Ni2CuAuTe8 (C2/m) by r²SCAN+rVV10 → heat of formation -0.13 eV per atom
PbCd4S3Se2 (#107) by PET-OMAD-S (machine-learned potential) → heat of formation -0.47 eV per atom
CdTiO3 (cadmium titanate) (#140) by optPBE-vdW → heat of formation -2.42 eV per atom; vs experimental value: CdTiO3 (hexagonal, R-3): formation enthalpy = -1186.6 kJ/mol (298 K)
K2HgSe2 (#12) by optPBE-vdW → heat of formation -0.88 eV per atom
CuTlTe2 (#122) by hybrid DFT (HSE06) (remark: doubtful: it includes the strain energy of another functional's geometry) → heat of formation -0.23 eV per atom; vs experimental value: CuTlTe2 (phase not stated): formation enthalpy = -72.6 kJ/mol (298 K, EMF)
Cu4In2Sn (#166) by DFT-PBEsol → heat of formation 0.19 eV per atom
Ca4AgSnN2 (#38) by DFT-PBEsol → heat of formation -0.76 eV per atom
KLa2NbO6 (#12) by DFT-PBEsol → heat of formation -3.14 eV per atom
As2STe2 (P2/m) by BEEF-vdW → heat of formation 0.02 eV per atom
WMo4Al3 (I4/mcm) by PET-MAD-S 1.6 (machine-learned potential) → heat of formation -0.14 eV per atom
Sc3CoAg2 (P4/mmm) by MACE-MPA-0 (machine-learned potential) → heat of formation -0.30 eV per atom
SrAu2GeO4 (#23) by DFT (r2SCAN) → heat of formation -1.39 eV per atom
Hf4Zr2InBi2 (#38) by DFT (LDA) → heat of formation -0.25 eV per atom
MgPt2Ga (#225) by DFT-PBEsol → heat of formation -0.70 eV per atom
Hg2Zn2SeTe3 (#156) by DFT-PBEsol → heat of formation -0.26 eV per atom
TiMoIr2Co4 (Amm2) by SevenNet-0 (machine-learned potential) → heat of formation -0.30 eV per atom
PbGe4 (#166) by DFT (r2SCAN) → heat of formation 0.11 eV per atom
Ta2Pd2AlIn (#115) by r²SCAN+rVV10 → heat of formation -0.19 eV per atom
KRbNaHoF6 (P4/nmm) by DFT (r2SCAN) (remark: doubtful: it includes the strain energy of another functional's geometry) → heat of formation -3.54 eV per atom
AgPd5AlGa (#107) by AM05 (remark: doubtful: it includes the strain energy of another functional's geometry) → heat of formation -0.51 eV per atom
TiMn2B4 (#71) by MS-PBEl (remark: doubtful: it includes the strain energy of another functional's geometry) → heat of formation -0.68 eV per atom
Hf5AlC2 (#187) by DFT-PBEsol → heat of formation -0.61 eV per atom
SrCr2V2O8 (#1) by PBE+U → heat of formation -2.52 eV per atom
Mo2ReS4Se2 (Cm) by DFT (LDA) (remark: doubtful: it includes the strain energy of another functional's geometry) → heat of formation -0.79 eV per atom
Zr2Co2Li (#71) by DFT-PBEsol → heat of formation -0.18 eV per atom
cubic perovskite cesium magnesium fluoride by DFT-PBEsol → heat of formation -3.21 eV per atom
PtSnMoSe6 (#156) by DFT (r2SCAN) (remark: doubtful: it includes the strain energy of another functional's geometry) → heat of formation -0.39 eV per atom
Ca8BiPTe4Br2 (#21) by vdW-DF-cx (remark: doubtful: it includes the strain energy of another functional's geometry) → heat of formation -1.69 eV per atom
Ti3VPt2Si3 (P3m1) by DFT-PBEsol → heat of formation -0.25 eV per atom
Zr2ZnC (#194) by DFT (r2SCAN) → heat of formation -0.62 eV per atom
PuFe3B2 (P6/mmm) by MACE-MPA-0 (machine-learned potential) → heat of formation -0.34 eV per atom
Ba4Pd4Li3CdZn4 (#160) by DFT-PBEsol → heat of formation -0.38 eV per atom